Computed values

Task: estimate the r2SCAN+U result for La15AgCu16O48 (Cm).
Answer: density 7.08 g/cm3 and signed distance to the hull of all other phases (positive above) 54 meV atom⁻¹

Q: What does DFT-HSE06 give for tetragonal PdRb₂Si₅S₁₂ (P4/n)?
A: The calculated electronic band gap is 2.70 eV.

Q: What does DFT-HSE06 give for orthorhombic SnNiO₃ (Pna2₁)?
A: The calculated min. direct gap is 2.98 eV, the density is 7.06 g/cm3 and the signed distance to the hull of all other phases (positive above) is 55 meV atom⁻¹.

Task: estimate the DFT-HSE06 result for triclinic Zn₂Cu₂Ge₃I₁₂ (P-1).
Answer: calculated electronic band gap 2.62 eV